Simulation summary

Task: estimate the DFT (PBEsol) result for P substituting for As in MgPd7As2Te2 (I4/mmm) (1 in 4).
Answer: density of states within about 0.4 eV of the Fermi level 0.398 states/eV per atom

Q: What does DFT (PBEsol) give for BaSr3SnS5 (Cm) (remark: doubtful: the cell and its end members may not have kept one structure)?
A: The energy of mixing from Sr4SnS5 and Ba4SnS5 in the I4/m structure is 10.45 meV/atom.

Q: What does r²SCAN+D3(BJ) give for substitutional I on the Te site in trigonal InGa₃TeSe₃ (P3m1) (1 of 4 replaced) (remark: doubtful)?
A: The substitution energy is 0.74 eV.

Task: estimate the hybrid DFT (HSE06) result for a neutral Si-on-Ge antisite defect in tetragonal SrRhGe₂Si (I4mm) (25-atom simulation cell).
Answer: density of states within about 0.4 eV of the Fermi level 0.312 states/eV per atom

Task: estimate the vdW-DF2 result for a neutral P monovacancy (4-fold site) in tetragonal Ca₂ScRh₇P₃ (I-4m2) (pure-element reservoirs, 26-atom supercell) (remark: doubtful: it includes the strain energy of another functional's geometry).
Answer: formation energy 0.94 eV

Q: What does r²SCAN+rVV10 give for a (100)-oriented orthorhombic ScTaCo₂Bi₂ surface (Pmn2₁) (thickness t = 8.6 Å)?
A: The electron affinity is 4.00 eV.

Task: estimate the r²SCAN+rVV10 result for TaIr2Cu (I4/mmm).
Answer: density of states within about 0.4 eV of the Fermi level 0.516 states/eV per atom

Q: What does hybrid DFT (HSE06) give for monoclinic Sn₆Si₅C (Cm)?
A: The density of states within about 0.4 eV of the Fermi level is 0.085 states/eV per atom.

Task: estimate the DFT (r2SCAN) result for a neutral Au-on-Cu antisite defect in tetragonal Au₄Cu (I4/mmm) (25-atom simulation cell).
Answer: mean outward shift of the defect site's first shell of neighbours 0.053 Å and largest shift of a host atom 0.102 Å

Task: estimate the DFT (PBEsol) result for a neutral Rb interstitial in Rb3NiF7 (P4/mbm) (44-atom cell).
Answer: net spin moment of the cell 1 μB and largest spin moment on one atom 0.218 μB

Q: What does HISS give for a (110)-oriented cubic ZnInSn surface (F-43m) (thickness t = 9.3 Å)?
A: The work function is 4.19 eV.

Task: estimate the r²SCAN+rVV10 result for monoclinic ordered PbS₀.₇₅Te₀.₂₅ (Cm).
Answer: lattice constant a 8.787 Å, lattice constant b 8.636 Å, lattice constant c 7.461 Å and β of the conventional cell 125.3 °

Q: What does hybrid DFT (HSE06) give for substitutional Ca on the K site (next to 4 Ag, 4 As, 4 K and 3 Na) in monoclinic K₃NaAg₂As₂ (Pm) (1 of 12 replaced)?
A: The calculated widest gap near the Fermi level is 1.105 eV and the calculated gap between filled and empty levels is 0.000 eV.

Task: estimate the DFT (PBEsol) result for a (110)-oriented tetragonal Ti₅Rh₄Pt surface (P4/mmm) (thickness t = 8.2 Å).
Answer: density of states within about 0.2 eV of the Fermi level 1.103 states/eV per atom

Q: What does DFT (r2SCAN) give for a (001)-oriented tetragonal ScSnTe surface (P4/nmm) (thickness t = 8.8 Å)?
A: The work function is 5.36 eV.

Task: estimate the DFT (r2SCAN) result for a (110) thin film of Zr₂TaFe (≈9-Å-thick layer).
Answer: density of states within about 0.2 eV of the Fermi level 0.691 states/eV per atom and spin polarisation near the Fermi level -11.07 %

Task: estimate the hybrid DFT (HSE06) result for rhombohedral RuNi₂Cu₂ (R-3m) (remark: doubtful: it includes the strain energy of another functional's geometry).
Answer: formation energy 0.18 eV/atom

Q: What does hybrid DFT (HSE06) give for tetragonal SnSi₅C₆ (P-4m2)?
A: The calculated widest gap near the Fermi level is 1.949 eV and the calculated gap between filled and empty levels is 1.949 eV.

Task: estimate the hybrid DFT (HSE06) result for a neutral interstitial H atom in orthorhombic SrSc₂TiO₆ (Pmn2₁) (pure-element reservoirs, 40-atom supercell).
Answer: formation energy 0.79 eV

Q: What does hybrid DFT (HSE06) give for MgHfO3 (R-3)?
A: The calculated smallest direct gap is 6.798 eV.

Task: estimate the DFT (r2SCAN) result for triclinic Sr₃CaAl₄O₁₀ (P1) (remark: doubtful: the cell and its end members may not have kept one structure).
Answer: energy of mixing from Ca2Al2O5 and Sr2Al2O5 in the Ima2 structure 2.975 meV/atom

Task: estimate the DFT-LDA result for substitutional Bi on the Te site in trigonal HfTiSe₃Te (P3m1) (1 of 4 replaced) (remark: doubtful: it includes the strain energy of another functional's geometry).
Answer: substitution energy 1.09 eV

Task: estimate the DFT-LDA result for a (010)-oriented monoclinic Cu₂SiSe₃ surface (Cc) (thickness t = 11.6 Å).
Answer: calculated smallest direct gap 0.798 eV

Q: What does r²SCAN+SOC give for tetragonal GaGe₂Bi (I-42d)?
A: The volume is 27.6 Å³/atom.

Q: What does DFT (r2SCAN) give for a neutral Cu monovacancy (next to 12 Cu) in monoclinic RuCu₅ (C2/m) (Ru-rich case, periodic cell with 30 atoms)?
A: The formation energy is 1.20 eV.

Q: What does MS0 give for tetragonal Hf₃Ge₂ (P4/mbm)?
A: The density of states within about 0.4 eV of the Fermi level is 0.639 states/eV per atom.

Q: What does AM05 give for MoCoSi (Pnma) (remark: doubtful: it includes the strain energy of another functional's geometry)?
A: The formation energy is -0.58 eV/atom.

Task: estimate the DFT (PBEsol) result for tetragonal Ni₄Cu₅ (I4/mmm).
Answer: lowest optical phonon at the zone centre (negative if imaginary) 164.9 cm⁻¹

Task: estimate the optPBE-vdW result for substitutional Ga on the Al site in cubic Ti₇Al (Fm-3m) (1 of 4 replaced) (remark: doubtful: it includes the strain energy of another functional's geometry).
Answer: substitution energy -0.11 eV

Task: estimate the DFT (PBEsol) result for a (010)-oriented tetragonal Cs₂AgCl₇ surface (I4/mmm) (thickness t = 7.6 Å).
Answer: surface energy 0.10 J/m2

Task: estimate the DFT (PBEsol) result for a neutral interstitial H atom in trigonal RuCoCu₂Al₆ (P3m1) (pure-element reservoirs, 30-atom supercell).
Answer: formation energy -0.09 eV

Q: What does r²SCAN+D3(BJ) give for monoclinic NbMo₂SSe₅ (Cm)?
A: The formation energy is -0.88 eV/atom.